{"formula": "MnSi3P5", "sg": "P1", "xc": "r2SCAN", "heat of formation [eV per atom]": -0.19}
{"formula": "SrCo12B6", "sg": "R-3m", "xc": "r2SCAN", "a* − b*": -3.0}
{"formula": "Ba2CuTaO6", "sg": "Fm-3m", "xc": "r2SCAN+U", "calculated Kane energy EP of the lowest direct interband transition [eV]": 0.00, "calculated absorption onset relative to the band gap [eV]": 0.14, "birefringence (λ = 589 nm)": 0.037, "index of refraction at 589 nm": 1.38}
{"formula": "NbZn2Ga", "sg": "Cmcm", "xc": "r2SCAN", "r2SCAN resistivity of a square wire of width 8 nm at 300 K, including any spin-orbit correction [micro-ohm cm]": 28.7, "τ_Drude (300 K, r2SCAN, SOC-corrected where applicable) [fs]": 23.7, "phonon contribution to the resistivity at 77 K from Ziman's formula with the r2SCAN functional and any spin-orbit coupling (SOC) correction [micro-ohm cm]": 4.15, "ħω_p (r2SCAN, incl. any SOC correction) [eV]": 2.76, "temperature coefficient of the phonon-limited resistivity at 300 K (r2SCAN, with any spin-orbit correction) [% per K]": 0.363, "resistivity anisotropy ρ_max/ρ_min (r2SCAN, with any spin-orbit correction)": 2.28}